First-principles data

| Compound | Symmetry | System | Functional | Remark | Result | expt. |
|---|---|---|---|---|---|---|
| ordered SnCdS<sub>1.5</sub>Se<sub>0.5</sub> | Pmm2, #25 | - | DFT-r2SCAN | - | hole effective mass (harmonic mean over directions) 0.741 m_0; median optical excitation energy 4.325 eV | - |
| cesium chloride CsCl<sub>3</sub> | R-3m, #166 | - | DFT-HSE06 | doubtful | hole effective mass (harmonic mean over directions) 2.361 m_0 | - |
| Zn<sub>2</sub>SiO<sub>4</sub>-V | - | (100) biaxial strain, ε = -3.6% | DFT-PBEsol | - | hole effective mass (harmonic mean over directions) 1.155 m_0; strain-induced change in total energy 26.03 meV/atom; mean in-plane stress σ<sub>∥</sub> (positive = tensile) -11.77 GPa | - |
| C<sub>2</sub>H<sub>16</sub>Ga<sub>9</sub>N | P2<sub>1</sub>, #4 | - | PBEsol+D3(BJ) | doubtful | hole effective mass (harmonic mean over directions) 1.311 m_0 | - |
| Na<sub>2</sub>SiMoN<sub>4</sub> | I-4, #82 | - | DFT-PBEsol | doubtful | hole effective mass (harmonic mean over directions) 1.590 m_0 | - |
| Rb<sub>2</sub>GeSe<sub>2</sub>O<sub>8</sub> | R-3m, #166 | - | DFT-r2SCAN | - | hole effective mass (harmonic mean over directions) 2.279 m_0; Voigt–Reuss–Hill shear modulus 24.04 GPa; Young's modulus E in the Hill approximation 61.70 GPa; elastic constant C<sub>11</sub> 81.99 GPa; elastic constant C<sub>12</sub> 31.79 GPa | - |
| InAlS<sub>2</sub>Se | Cmc2<sub>1</sub>, #36 | - | LMBJ | - | hole effective mass (harmonic mean over directions) 1.075 m_0 | - |
| wurtzite CdSe | P63mc | +2.4% uniaxial strain along [1-100] | OFR2 | - | hole effective mass (harmonic mean over directions) 0.232 m_0; strain-induced change in total energy 1.830 meV/atom; uniaxial normal stress (compression negative) 1.003 GPa | unstrained CdSe (P63mc): hole mass = 0.6 m_e |
| PbB<sub>2</sub>ZrO<sub>6</sub> | R-3, #148 | - | DFT (LDA) | - | hole effective mass (harmonic mean over directions) 2.173 m_0 | - |
| As<sub>2</sub>S<sub>3</sub> | P2<sub>1</sub>/m, #11 | lattice parameters set to Sb<sub>2</sub>S<sub>3</sub> values | PBEsol+D3(BJ) | - | hole effective mass (harmonic mean over directions) 0.351 m_0 | - |
| Na<sub>3</sub>Ba<sub>3</sub>Sb<sub>2</sub>Bi | P-62m, #189 | [11-20], [0001] shear strain component = +2.4% | MVS | - | hole effective mass (harmonic mean over directions) 0.348 m_0 | - |
| C<sub>14</sub>H<sub>12</sub>N<sub>2</sub>O<sub>4</sub> | P-1, #2 | (001) biaxial strain, ε = -0.8% | r2SCAN+rVV10 | - | hole effective mass (harmonic mean over directions) 3.500 m_0; strain-induced change in total energy 0.037 meV/atom; mean in-plane stress σ<sub>∥</sub> (positive = tensile) -0.098 GPa | - |
| ordered Ti<sub>0.5</sub>Zr<sub>0.5</sub>O<sub>2</sub> | C2/m, #12 | - | DFT (LDA) | - | hole effective mass (harmonic mean over directions) 2.464 m_0 | - |
| Ga3AlPAs3 | P3m1 | -1% biaxial strain in the (10-10) plane | SCAN+rVV10 | - | hole effective mass (harmonic mean over directions) 0.194 m_0 | - |
| mercury nitride HgN<sub>6</sub> | P2<sub>1</sub>/c, #14 | - | r2SCAN+D3(BJ) | - | hole effective mass (harmonic mean over directions) 2.476 m_0 | - |
| Li2HgSiSe4 | I-42m | - | DFT-PBEsol | - | hole effective mass (harmonic mean over directions) 1.270 m_0; Voigt–Reuss–Hill shear modulus 14.11 GPa; Young's modulus E in the Hill approximation 37.61 GPa; elastic constant C<sub>11</sub> 55.45 GPa; elastic constant C<sub>12</sub> 37.59 GPa | - |
| BaSrLaTaO<sub>6</sub> | Cm, #8 | -1.5% uniaxial strain parallel to [001] | DFT-HSE06 | doubtful | hole effective mass (harmonic mean over directions) 3.124 m_0 | - |
| strontium gold oxide SrAuO<sub>2</sub> | C2/m, #12 | -0.5% uniaxial strain parallel to [010] | mBJ | - | hole effective mass (harmonic mean over directions) 0.890 m_0 | - |
| KAlSeTe | P2<sub>1</sub>, #4 | - | DFT-PBEsol | - | hole effective mass (harmonic mean over directions) 1.579 m_0; relative energy vs. I212121 ordering -14.07 meV/atom | - |
| potassium indium arsenide KInAs | C2/m, #12 | lattice parameters set to RbInAs values | TM | - | hole effective mass (harmonic mean over directions) 0.676 m_0 | - |
| Kr | Fm-3m | at 4 GPa | HSE06+D3 | doubtful | hole effective mass (harmonic mean over directions) 1.159 m_0 | - |
| sodium zinc bromide Na<sub>2</sub>ZnBr<sub>4</sub> | Cmmm, #65 | (001) biaxial strain, ε = -1% | DFT-HSE06 | doubtful | hole effective mass (harmonic mean over directions) 3.690 m_0 | - |
| RbNiO<sub>6</sub>I | P312, #149 | - | DFT-PBEsol | doubtful | hole effective mass (harmonic mean over directions) 4.171 m_0 | - |
| HfPtS<sub>3</sub>Te | P3m1, #156 | +4.5% strain along the [0001] axis, no transverse cell relaxation | MN15-L | doubtful | hole effective mass (harmonic mean over directions) 2.501 m_0 | - |
| rubidium potassium cadmium oxide RbKCdO<sub>2</sub> | I4mm, #107 | (001) biaxial strain, ε = -3% | mBEEF | - | hole effective mass (harmonic mean over directions) 2.325 m_0; strain-induced change in total energy 6.499 meV/atom; mean in-plane stress σ<sub>∥</sub> (positive = tensile) -1.379 GPa | - |
| KAg<sub>3</sub>CdC<sub>6</sub>N<sub>6</sub> | P312, #149 | - | DFT-r2SCAN | doubtful: it relaxed to a cell whose proportions differ from the given one's by over 8% | hole effective mass (harmonic mean over directions) 0.892 m_0 | - |
| Zn2SeO | P-4m2 | - | r2SCAN+D3(BJ) | doubtful | hole effective mass (harmonic mean over directions) 0.681 m_0 | - |
| silver hafnium nitride AgHf<sub>2</sub>N<sub>3</sub> | P-3m1, #164 | - | DFT-r2SCAN | - | hole effective mass (harmonic mean over directions) 1.045 m_0 | - |
| tantalum vanadium nitride Ta<sub>3</sub>V<sub>3</sub>N<sub>10</sub> | Amm2, #38 | (001) biaxial strain, ε = +1% | LAK | - | hole effective mass (harmonic mean over directions) 0.548 m_0; strain-induced change in total energy 2.119 meV/atom; mean in-plane stress σ<sub>∥</sub> (positive = tensile) 3.433 GPa | - |
| ordered Al<sub>0.75</sub>Ga<sub>0.25</sub>PS<sub>3</sub>Se | P1, #1 | (001) biaxial strain, ε = +0.5% | DFT-PBEsol | - | hole effective mass (harmonic mean over directions) 0.789 m_0; strain-induced change in total energy 0.135 meV/atom; mean in-plane stress σ<sub>∥</sub> (positive = tensile) 0.244 GPa | - |
| ordered Ga<sub>0.25</sub>Al<sub>0.75</sub>Sb<sub>0.25</sub>As<sub>0.75</sub> | P3m1, #156 | - | MS1 | doubtful: the gap is so narrow that the bands may be inverted | hole effective mass (harmonic mean over directions) 0.228 m_0 | - |
| Li2CuTaSe2S2 | Fmm2 | - | DFT-PBEsol | doubtful | hole effective mass (harmonic mean over directions) 1.108 m_0 | - |